Simulation summary

Q: What does DFT (r2SCAN) give for alpha-Zr in P63/mmc?
A: The high-energy cut-off of the phonon spectrum is 26 meV.

Task: estimate the DFT (r2SCAN) result for W7Mo in Im-3m.
Answer: high-energy cut-off of the phonon spectrum 31 meV

Q: What does PBEsol on HSE06 bands give for n-type carriers in γ-Mg2GeO4?
A: The high-energy cut-off of the phonon spectrum is 100 meV.

Task: estimate the DFT (r2SCAN) result for SrPtSi3 (strontium platinum silicide) in I4mm.
Answer: high-energy cut-off of the phonon spectrum 48 meV

Q: What does PBEsol on HSE06 bands with spin–orbit coupling give for n-type carriers in layered LiNbO2?
A: The high-energy cut-off of the phonon spectrum is 87 meV.

Task: estimate the DFT (r2SCAN) result for intermetallic Ti3Rh2In3 in P-62m.
Answer: high-energy cut-off of the phonon spectrum 36 meV

Q: What does PBEsol with spin–orbit coupling give for vulcanite CuTe?
A: The high-energy cut-off of the phonon spectrum is 27 meV.

Q: What does DFT (r2SCAN) give for MgPd5Zn2 in I4/mmm?
A: The high-energy cut-off of the phonon spectrum is 32 meV.

Task: estimate the DFT (r2SCAN) result for D023 TiAl3.
Answer: high-energy cut-off of the phonon spectrum 50 meV

Q: What does DFT (r2SCAN) give for Sr2Ca6Ir in Fm-3m?
A: The high-energy cut-off of the phonon spectrum is 26 meV.

Q: What does DFT (r2SCAN) give for Ti3Si2 in P4/mbm?
A: The high-energy cut-off of the phonon spectrum is 57 meV.

Task: estimate the DFT (r2SCAN) result for La2Ru3RhGe4 in P-4m2.
Answer: high-energy cut-off of the phonon spectrum 36 meV